At the r2SCAN level, an extra Rh atom in amorphous Zn2SiO4 (charge +1, mean over cells) (remark: a learned potential made the glass) shows a Rh Bader charge, initial configuration of migration of 0.58 e, a total magnetisation at the starting point of the migration path of 0.0 μB, a closest-atom distance from Rh at the starting site for migration of 2.05 Å and a deformation energy of the glass, initial site of the hop of 2.15 eV.
At the r2SCAN level, interstitial Rh in amorphous Zr2Al2O7 (charge state +1, averaged over the lowest-energy site in each cell) (remark: a learned potential made the glass) shows a Bader partial charge of rhodium of 0.48 e and a net spin magnetization of 0.0 μB.